## perovskite-type RbNbO3 in Amm2, #38
LDA results
remark: doubtful: it includes the strain energy of another functional's geometry
heat of formation: -2.85 eV atom⁻¹